Computed values

| crystal | space group | system | functional | result | measured |
|---|---|---|---|---|---|
| lonsdaleite (C) | - | - | DFT-PBEsol | elastic constant C33 1337 GPa; elastic constant C44 461.9 GPa | - |
| PbSiAs2 | R3m, #160 | - | DFT-PBEsol | density 6.011 g/cm³; mean distance to the nearest neighbour 2.531 Å; lattice constant a 4.418 Å; lattice constant c 18.88 Å; mean distance from the As site to its 4 nearest neighbours 2.657 Å | - |
| corundum-type Ga2O3 | - | - | DFT-PBE | density 6.188 g/cm³; mean distance to the nearest neighbour 1.952 Å; lattice constant a 5.058 Å; lattice constant c 13.62 Å; shortest distance from Ga to another atom 1.952 Å | density = 6.4762 g/cm³ (α (corundum), 297 K, X-ray density), a = 4.979, c = 13.429 Å (α (corundum type), 297 K, X-ray diffraction) |
| ZnGeAs2 | P-4m2, #115 | - | SevenNet-l3i5 (machine-learned potential) | energy relative to the I-42d structure 10.11 meV/atom | - |
| ordered Ga0.5Al0.5 | Cm, #8 | [001], [010] shear strain component = +4.5% | rev-vdW-DF2 | computed band gap 0.00 eV | - |
| TiHfCN | R3m, #160 | [1-100], [0001] shear strain component = +2.25% | r²SCAN+rVV10 | density of states within about 0.2 eV of the Fermi level 0.280 states/eV per atom; mean Fermi velocity 7.031 10⁵ m/s | - |
| ZrTa7Si8 | Amm2, #38 | - | PET-OMat-S (machine-learned potential) | shear modulus (Hill average) 61.26 GPa; Young's modulus (Hill average) 163.3 GPa | - |
| cubic CaSiO3 perovskite | Pm-3m | - | PBE0@PBE | computed smallest direct gap 7.168 eV | - |